Simulation summary

Compound & Symmetry & Functional & G [GPa] & Modulus of elasticity in tension [GPa] \\
\hline
TaIr12In3B2 & P-4m2 & r2SCAN & 130 & 338 \\
Li$_{12}$MnO$_7$ & R$\bar{3}$m, No. 166 & r2SCAN+U & 72 & 173 \\